Crystal  Space group  System  Functional  Result
NiNa2N  P-3m1, trigonal  -  r2SCAN  volume 15 Å³ per atom
MnPO4  C2/c, monoclinic  -  r²SCAN+U+rVV10  E_form -2.3 eV atom⁻¹
MgTiBr6  R-3  -  r²SCAN+rVV10  magnetization M 0.0 μB/atom
HfTlCsF6  P-3m1, trigonal  -  r2SCAN  calculated band gap 6.2 eV
Pd2MnLiO4  Cccm, orthorhombic  -  r²SCAN+U  ρ 6.09 g/cm3
U3BaFr4O12  Im-3, cubic  -  HSE06  calculated band gap 3.9 eV
InGaTe2  I4/mcm  -  PBEsol  magnetization M 0.0 μB/atom
MgNi3Be2  P6/mmm  -  r2SCAN  ρ 5.38 g/cm3; cohesion energy 4.08 eV atom⁻¹; total DOS at the Fermi energy 0.39 per eV per atom
TaCu2RbO5  P4/mmm, tetragonal  element: Cu  r²SCAN+U+V (U and V by linear response)  fundamental gap from Hubbard-corrected r2SCAN (r2SCAN+U+V) 1.88 eV
ScAsO4  P2/c, monoclinic  -  HSE06  calculated band gap 4.5 eV
AgSmTe2  P-3m1, trigonal  -  HSEsol  ρ 7.46 g/cm3
SrCu2Al  R-3m  -  PBE  ρ 4.65 g/cm3; energy relative to the most stable decomposition products -23 meV/atom; cohesion energy 3.27 eV atom⁻¹; total DOS at the Fermi energy 0.48 per eV per atom
zinc-blende CdS  F-43m, cubic  -  DD-r²SCANH with spin-orbit coupling  excess of the smallest direct bandgap over the fundamental bandgap at the DD-r2SCANH level 0.00 eV
Rb2PdTe2  Immm  -  r2SCAN  volume 36 Å³ per atom
AlMn2Te4  I-4, tetragonal  -  r2SCAN  volume 32 Å³ per atom
Nb7Ni6  R-3m  -  PBE  magnetization M 0.0 μB/atom
POCl5  P1, triclinic  -  r²SCAN+D4  ρ 1.83 g/cm3
TlSr  Fd-3m, cubic  without spin polarization  r2SCAN  E_form -0.2 eV atom⁻¹
OsCo3YB4  Pc, monoclinic  -  r2SCAN  ρ 8.56 g/cm3; energy relative to the most stable decomposition products -10 meV/atom; cohesion energy 6.13 eV atom⁻¹; total DOS at the Fermi energy 0.25 per eV per atom
CdRbBrCl2  P4/mbm, tetragonal  -  PBEsol  magnetization M 0.0 μB/atom
Bi3Au2Pd  R-3m, rhombohedral  -  r2SCAN  bulk modulus B_0 83 GPa
CdNa2Cl4  Pbam, orthorhombic  -  HSE06  calculated E_g^dir 5.15 eV
Mg3Ca3N4  Pm, monoclinic  -  r²SCAN+rVV10  magnetization M 0.0 μB/atom
GaFe2AgTe4  I-42m, tetragonal  -  r²SCAN+rVV10  volume 29 Å³ per atom